Compound	Symmetry	Case	Method	Remark	Result
NbNiAs2	Pnma	r2SCAN structure, axes b < a < c	HSE06 + Boltzmann transport with a constant relaxation time	the same calculation in r2SCAN missed its lab check on Hall coefficients for a constant mean free path	low-field Hall coefficient R_0 for H ∥ a at T = 295 K 7.56 ×10⁻¹⁰ m³/C; low-field ordinary Hall constant at 295 K for a field applied along the b direction (positive if hole-like) 2.26 ×10⁻¹⁰ m³/C; initial slope dρ_H/dB of the ordinary Hall resistivity at 295 K for B ∥ c (negative if electron-like) -0.591 ×10⁻¹⁰ m³/C; ordinary R_H at 295 K (low-field limit, directional average, negative if electron-like) 3.08 ×10⁻¹⁰ m³/C
CaPtSb	Pnma, No. 62	crystal structure from r2SCAN, cell edges b, a, c in order of increasing length	r²SCAN + Boltzmann transport with a constant mean free path	this method missed its lab check; a component's sign depends on the scattering that is assumed; so anisotropic that a polycrystal's value can lie far from the mean	low-field Hall coefficient R_0 for H ∥ a at T = 295 K 5.84 ×10⁻¹⁰ m³/C; low-field ordinary Hall constant at 295 K for a field applied along the b direction (positive if hole-like) -2.54 ×10⁻¹⁰ m³/C; initial slope dρ_H/dB of the ordinary Hall resistivity at 295 K for B ∥ c (negative if electron-like) 3.39 ×10⁻¹⁰ m³/C; ordinary R_H at 295 K (low-field limit, directional average, negative if electron-like) 2.23 ×10⁻¹⁰ m³/C
Pd5Cu5B2	F-43m, No. 216	r2SCAN lattice parameters and atomic positions	r²SCAN+SOC + Boltzmann transport with a constant relaxation time	the same calculation in r2SCAN missed its lab check on Hall coefficients for a constant mean free path; may not be converged	295 K ordinary Hall coeff. (low field, − for electrons, + for holes) -3.67 ×10⁻¹⁰ m³/C
CsCl-type MgAg	-	r2SCAN lattice parameters and atomic positions	LAK + Boltzmann transport with a constant relaxation time	the same calculation in r2SCAN missed its lab check on Hall coefficients for a constant mean free path	295 K ordinary Hall coeff. (low field, − for electrons, + for holes) -0.028 ×10⁻¹⁰ m³/C
L12 Ni3Ge	-	-	PBEsol + Boltzmann transport with electron-phonon scattering	the same calculation in r2SCAN missed its lab check on Hall coefficients for a constant mean free path	295 K ordinary Hall coeff. (low field, − for electrons, + for holes) -13.5 ×10⁻¹⁰ m³/C; phonon-limited Hall mobility μ_H at 295 K 39 cm2/V·s
rhombohedral Ni3Se2	R32	r2SCAN structure	PBEsol + Boltzmann transport with a constant relaxation time	the same calculation in r2SCAN missed its lab check on Hall coefficients for a constant mean free path	low-field Hall coefficient R_0 for H ∥ a at T = 295 K -1.85 ×10⁻¹⁰ m³/C; initial slope dρ_H/dB of the ordinary Hall resistivity at 295 K for B ∥ c (negative if electron-like) -1.06 ×10⁻¹⁰ m³/C; ordinary R_H at 295 K (low-field limit, directional average, negative if electron-like) -1.59 ×10⁻¹⁰ m³/C
YCoGa5	P4/mmm, No. 123	r2SCAN lattice parameters and atomic positions	PBEsol + Boltzmann transport with a constant relaxation time	the same calculation in r2SCAN missed its lab check on Hall coefficients for a constant mean free path; the mean Hall coefficient's sign depends on the scattering that is assumed	low-field Hall coefficient R_0 for H ∥ a at T = 295 K 1.18 ×10⁻¹⁰ m³/C; initial slope dρ_H/dB of the ordinary Hall resistivity at 295 K for B ∥ c (negative if electron-like) -2.27 ×10⁻¹⁰ m³/C; ordinary R_H at 295 K (low-field limit, directional average, negative if electron-like) 0.028 ×10⁻¹⁰ m³/C
half-Heusler MgCuBi	-	r2SCAN lattice parameters and atomic positions	r²SCAN+SOC + Boltzmann transport with a constant mean free path	the same calculation in r2SCAN missed its lab check	295 K ordinary Hall coeff. (low field, − for electrons, + for holes) -6.88 ×10⁻¹⁰ m³/C
CaPb	P4/mmm, No. 123	r2SCAN lattice parameters and atomic positions	LAK + Boltzmann transport with a constant relaxation time	the same calculation in r2SCAN missed its lab check on Hall coefficients for a constant mean free path; the lattice has imaginary phonons at 295 K in one or more functionals; the mean Hall coefficient's sign depends on the scattering that is assumed; so anisotropic that a polycrystal's value can lie far from the mean	low-field Hall coefficient R_0 for H ∥ a at T = 295 K 0.184 ×10⁻¹⁰ m³/C; initial slope dρ_H/dB of the ordinary Hall resistivity at 295 K for B ∥ c (negative if electron-like) -0.577 ×10⁻¹⁰ m³/C; ordinary R_H at 295 K (low-field limit, directional average, negative if electron-like) -0.070 ×10⁻¹⁰ m³/C
LuPtSn	P-62m	r2SCAN structure	PBEsol + Boltzmann transport with a constant mean free path	the same calculation in r2SCAN missed its lab check; so anisotropic that a polycrystal's value can lie far from the mean	low-field Hall coefficient R_0 for H ∥ a at T = 295 K 3.15 ×10⁻¹⁰ m³/C; initial slope dρ_H/dB of the ordinary Hall resistivity at 295 K for B ∥ c (negative if electron-like) 25.5 ×10⁻¹⁰ m³/C; ordinary R_H at 295 K (low-field limit, directional average, negative if electron-like) 10.6 ×10⁻¹⁰ m³/C
K2Mg5Sn3	I4/mmm, No. 139	r2SCAN lattice parameters and atomic positions	HSE06 + Boltzmann transport with a constant mean free path	the same calculation in r2SCAN missed its lab check; a component's sign depends on the scattering that is assumed; so anisotropic that a polycrystal's value can lie far from the mean	low-field Hall coefficient R_0 for H ∥ a at T = 295 K -3.00 ×10⁻¹⁰ m³/C; initial slope dρ_H/dB of the ordinary Hall resistivity at 295 K for B ∥ c (negative if electron-like) 66.2 ×10⁻¹⁰ m³/C; ordinary R_H at 295 K (low-field limit, directional average, negative if electron-like) 20.1 ×10⁻¹⁰ m³/C
Zr2CS MAX phase	-	r2SCAN lattice parameters and atomic positions	LAK + Boltzmann transport with a constant mean free path	the same calculation in r2SCAN missed its lab check; so anisotropic that a polycrystal's value can lie far from the mean	low-field Hall coefficient R_0 for H ∥ a at T = 295 K -21.9 ×10⁻¹⁰ m³/C; initial slope dρ_H/dB of the ordinary Hall resistivity at 295 K for B ∥ c (negative if electron-like) -8.71 ×10⁻¹⁰ m³/C; ordinary R_H at 295 K (low-field limit, directional average, negative if electron-like) -17.5 ×10⁻¹⁰ m³/C
CaGa2	P6_3/mmc, No. 194	r2SCAN lattice parameters and atomic positions	HSE06 + Boltzmann transport with a constant relaxation time	the same calculation in r2SCAN missed its lab check on Hall coefficients for a constant mean free path; the mean Hall coefficient's sign depends on the scattering that is assumed	low-field Hall coefficient R_0 for H ∥ a at T = 295 K 52.3 ×10⁻¹⁰ m³/C; initial slope dρ_H/dB of the ordinary Hall resistivity at 295 K for B ∥ c (negative if electron-like) 21.8 ×10⁻¹⁰ m³/C; ordinary R_H at 295 K (low-field limit, directional average, negative if electron-like) 42.1 ×10⁻¹⁰ m³/C
La2InGe2	P4/mbm	r2SCAN structure	r²SCAN+SOC + Boltzmann transport with a constant relaxation time	the same calculation in r2SCAN missed its lab check on Hall coefficients for a constant mean free path; the mean Hall coefficient's sign depends on the scattering that is assumed; so anisotropic that a polycrystal's value can lie far from the mean	low-field Hall coefficient R_0 for H ∥ a at T = 295 K -3.55 ×10⁻¹⁰ m³/C; initial slope dρ_H/dB of the ordinary Hall resistivity at 295 K for B ∥ c (negative if electron-like) 5.28 ×10⁻¹⁰ m³/C; ordinary R_H at 295 K (low-field limit, directional average, negative if electron-like) -0.607 ×10⁻¹⁰ m³/C
C49 HfSi2	Cmcm, No. 63	after r2SCAN structural relaxation, unit cell with c < a < b	r²SCAN + Boltzmann transport with a constant relaxation time	this method missed its lab check on Hall coefficients for a constant mean free path; so anisotropic that a polycrystal's value can lie far from the mean	low-field Hall coefficient R_0 for H ∥ a at T = 295 K -17.0 ×10⁻¹⁰ m³/C; low-field ordinary Hall constant at 295 K for a field applied along the b direction (positive if hole-like) -2.24 ×10⁻¹⁰ m³/C; initial slope dρ_H/dB of the ordinary Hall resistivity at 295 K for B ∥ c (negative if electron-like) -19.8 ×10⁻¹⁰ m³/C; ordinary R_H at 295 K (low-field limit, directional average, negative if electron-like) -13.0 ×10⁻¹⁰ m³/C
BiReO4	Cmcm, No. 63	structure optimized with r2SCAN, axes chosen so that b > c > a	r²SCAN + Boltzmann transport with a constant mean free path	this method missed its lab check; the mean Hall coefficient's sign depends on the scattering that is assumed; so anisotropic that a polycrystal's value can lie far from the mean; numerically unsure, as it hardly conducts in one direction	low-field Hall coefficient R_0 for H ∥ a at T = 295 K -1.52 ×10⁻¹⁰ m³/C; low-field ordinary Hall constant at 295 K for a field applied along the b direction (positive if hole-like) -0.022 ×10⁻¹⁰ m³/C; initial slope dρ_H/dB of the ordinary Hall resistivity at 295 K for B ∥ c (negative if electron-like) -1.38 ×10⁻¹⁰ m³/C; ordinary R_H at 295 K (low-field limit, directional average, negative if electron-like) -0.973 ×10⁻¹⁰ m³/C
Cr3Si-type Zr3Hg	-	r2SCAN lattice parameters and atomic positions	r²SCAN + Boltzmann transport with a constant relaxation time	this method missed its lab check on Hall coefficients for a constant mean free path	295 K ordinary Hall coeff. (low field, − for electrons, + for holes) 1.06 ×10⁻¹⁰ m³/C
Pd4S	P-42_1c, No. 114	r2SCAN lattice parameters and atomic positions	r²SCAN+SOC + Boltzmann transport with a constant relaxation time	the same calculation in r2SCAN missed its lab check on Hall coefficients for a constant mean free path; the mean Hall coefficient's sign depends on the scattering that is assumed	low-field Hall coefficient R_0 for H ∥ a at T = 295 K 2.30 ×10⁻¹⁰ m³/C; initial slope dρ_H/dB of the ordinary Hall resistivity at 295 K for B ∥ c (negative if electron-like) -5.94 ×10⁻¹⁰ m³/C; ordinary R_H at 295 K (low-field limit, directional average, negative if electron-like) -0.443 ×10⁻¹⁰ m³/C
Hf2Ni2Sn	P4_2/mnm, No. 136	r2SCAN lattice parameters and atomic positions	HSE06 + Boltzmann transport with a constant mean free path	the same calculation in r2SCAN missed its lab check; the mean Hall coefficient's sign depends on the scattering that is assumed	low-field Hall coefficient R_0 for H ∥ a at T = 295 K -6.57 ×10⁻¹⁰ m³/C; initial slope dρ_H/dB of the ordinary Hall resistivity at 295 K for B ∥ c (negative if electron-like) 13.4 ×10⁻¹⁰ m³/C; ordinary R_H at 295 K (low-field limit, directional average, negative if electron-like) 0.091 ×10⁻¹⁰ m³/C
CaRh3B2	P6/mmm, No. 191	r2SCAN lattice parameters and atomic positions	r²SCAN+SOC + Boltzmann transport with a constant mean free path	the same calculation in r2SCAN missed its lab check; a component's sign depends on the scattering that is assumed	low-field Hall coefficient R_0 for H ∥ a at T = 295 K -0.564 ×10⁻¹⁰ m³/C; initial slope dρ_H/dB of the ordinary Hall resistivity at 295 K for B ∥ c (negative if electron-like) 1.52 ×10⁻¹⁰ m³/C; ordinary R_H at 295 K (low-field limit, directional average, negative if electron-like) 0.129 ×10⁻¹⁰ m³/C
Nb4CoSi	P4/mcc	r2SCAN structure	PBEsol + Boltzmann transport with a constant mean free path	the same calculation in r2SCAN missed its lab check; a component's sign depends on the scattering that is assumed	low-field Hall coefficient R_0 for H ∥ a at T = 295 K 2.68 ×10⁻¹⁰ m³/C; initial slope dρ_H/dB of the ordinary Hall resistivity at 295 K for B ∥ c (negative if electron-like) -1.05 ×10⁻¹⁰ m³/C; ordinary R_H at 295 K (low-field limit, directional average, negative if electron-like) 1.43 ×10⁻¹⁰ m³/C
rock-salt LaSe	Fm-3m	-	r²SCAN + Boltzmann transport with electron-phonon scattering	this method missed its lab check on Hall coefficients for a constant mean free path; without dispersion, so weakly bound layers or chains may lie too far apart	295 K ordinary Hall coeff. (low field, − for electrons, + for holes) -3.30 ×10⁻¹⁰ m³/C; phonon-limited Hall mobility μ_H at 295 K 15 cm2/V·s
MgZr2	R-3m	-	PBEsol + Boltzmann transport with electron-phonon scattering	the same calculation in r2SCAN missed its lab check on Hall coefficients for a constant mean free path; so anisotropic that a polycrystal's value can lie far from the mean; the functionals disagree on the Hall coefficient's sign	low-field Hall coefficient R_0 for H ∥ a at T = 295 K 2.97 ×10⁻¹⁰ m³/C; initial slope dρ_H/dB of the ordinary Hall resistivity at 295 K for B ∥ c (negative if electron-like) -3.78 ×10⁻¹⁰ m³/C; ordinary R_H at 295 K (low-field limit, directional average, negative if electron-like) 0.719 ×10⁻¹⁰ m³/C; phonon-limited μ_H at 295 K (from directional averages) 1.5 cm2/V·s
BaNi2P2	I4/mmm, No. 139	r2SCAN lattice parameters and atomic positions	r²SCAN + Boltzmann transport with a constant mean free path	this method missed its lab check; a component's sign depends on the scattering that is assumed; the bands' parts of the mean Hall coefficient nearly cancel, so unequal scattering could change even its sign; so anisotropic that a polycrystal's value can lie far from the mean	low-field Hall coefficient R_0 for H ∥ a at T = 295 K -1.08 ×10⁻¹⁰ m³/C; initial slope dρ_H/dB of the ordinary Hall resistivity at 295 K for B ∥ c (negative if electron-like) 0.419 ×10⁻¹⁰ m³/C; ordinary R_H at 295 K (low-field limit, directional average, negative if electron-like) -0.580 ×10⁻¹⁰ m³/C
LiLaSn2	Cmcm, No. 63	after r2SCAN structural relaxation, unit cell with c < a < b	PBEsol + Boltzmann transport with a constant relaxation time	the same calculation in r2SCAN missed its lab check on Hall coefficients for a constant mean free path; so anisotropic that a polycrystal's value can lie far from the mean	low-field Hall coefficient R_0 for H ∥ a at T = 295 K -17.3 ×10⁻¹⁰ m³/C; low-field ordinary Hall constant at 295 K for a field applied along the b direction (positive if hole-like) 2.82 ×10⁻¹⁰ m³/C; initial slope dρ_H/dB of the ordinary Hall resistivity at 295 K for B ∥ c (negative if electron-like) -16.5 ×10⁻¹⁰ m³/C; ordinary R_H at 295 K (low-field limit, directional average, negative if electron-like) -10.3 ×10⁻¹⁰ m³/C
NiAs-type LaI	-	-	RPBE + Boltzmann transport with electron-phonon scattering	the same calculation in r2SCAN missed its lab check on Hall coefficients for a constant mean free path; the structure isn't fully relaxed; without dispersion, so weakly bound layers or chains may lie too far apart; so anisotropic that a polycrystal's value can lie far from the mean	low-field Hall coefficient R_0 for H ∥ a at T = 295 K -13.1 ×10⁻¹⁰ m³/C; initial slope dρ_H/dB of the ordinary Hall resistivity at 295 K for B ∥ c (negative if electron-like) -15.4 ×10⁻¹⁰ m³/C; ordinary R_H at 295 K (low-field limit, directional average, negative if electron-like) -13.8 ×10⁻¹⁰ m³/C; phonon-limited μ_H at 295 K (from directional averages) 35 cm2/V·s
MgRh6P4	P-6m2	r2SCAN structure	PBEsol + Boltzmann transport with a constant relaxation time	the same calculation in r2SCAN missed its lab check on Hall coefficients for a constant mean free path; the mean Hall coefficient's sign depends on the scattering that is assumed	low-field Hall coefficient R_0 for H ∥ a at T = 295 K -2.90 ×10⁻¹⁰ m³/C; initial slope dρ_H/dB of the ordinary Hall resistivity at 295 K for B ∥ c (negative if electron-like) 2.40 ×10⁻¹⁰ m³/C; ordinary R_H at 295 K (low-field limit, directional average, negative if electron-like) -1.13 ×10⁻¹⁰ m³/C
ScRuSi	P-62m	r2SCAN structure	r²SCAN+SOC + Boltzmann transport with a constant mean free path	the same calculation in r2SCAN missed its lab check; the mean Hall coefficient's sign depends on the scattering that is assumed; so anisotropic that a polycrystal's value can lie far from the mean	low-field Hall coefficient R_0 for H ∥ a at T = 295 K -1.45 ×10⁻¹⁰ m³/C; initial slope dρ_H/dB of the ordinary Hall resistivity at 295 K for B ∥ c (negative if electron-like) -23.2 ×10⁻¹⁰ m³/C; ordinary R_H at 295 K (low-field limit, directional average, negative if electron-like) -8.69 ×10⁻¹⁰ m³/C
YNi4As2	P42/mnm	r2SCAN structure	HSE06 + Boltzmann transport with a constant mean free path	the same calculation in r2SCAN missed its lab check; a component's sign depends on the scattering that is assumed	low-field Hall coefficient R_0 for H ∥ a at T = 295 K 2.92 ×10⁻¹⁰ m³/C; initial slope dρ_H/dB of the ordinary Hall resistivity at 295 K for B ∥ c (negative if electron-like) 3.79 ×10⁻¹⁰ m³/C; ordinary R_H at 295 K (low-field limit, directional average, negative if electron-like) 3.21 ×10⁻¹⁰ m³/C
LuRu3B2	P6/mmm, No. 191	r2SCAN lattice parameters and atomic positions	PBEsol + Boltzmann transport with a constant relaxation time	the same calculation in r2SCAN missed its lab check on Hall coefficients for a constant mean free path	low-field Hall coefficient R_0 for H ∥ a at T = 295 K 1.82 ×10⁻¹⁰ m³/C; initial slope dρ_H/dB of the ordinary Hall resistivity at 295 K for B ∥ c (negative if electron-like) 3.12 ×10⁻¹⁰ m³/C; ordinary R_H at 295 K (low-field limit, directional average, negative if electron-like) 2.25 ×10⁻¹⁰ m³/C
Cu3Au-type NaPb3	-	r2SCAN lattice parameters and atomic positions	r²SCAN+SOC + Boltzmann transport with a constant mean free path	the same calculation in r2SCAN missed its lab check	295 K ordinary Hall coeff. (low field, − for electrons, + for holes) -2.99 ×10⁻¹⁰ m³/C
ScAuGe	P6_3mc, No. 186	r2SCAN lattice parameters and atomic positions	r²SCAN + Boltzmann transport with a constant mean free path	this method missed its lab check; its Fermi surface is small, so slight doping could change this greatly; a component's sign depends on the scattering that is assumed; the bands' parts of the mean Hall coefficient nearly cancel, so unequal scattering could change even its sign	low-field Hall coefficient R_0 for H ∥ a at T = 295 K -30.9 ×10⁻¹⁰ m³/C; initial slope dρ_H/dB of the ordinary Hall resistivity at 295 K for B ∥ c (negative if electron-like) 150 ×10⁻¹⁰ m³/C; ordinary R_H at 295 K (low-field limit, directional average, negative if electron-like) 29.4 ×10⁻¹⁰ m³/C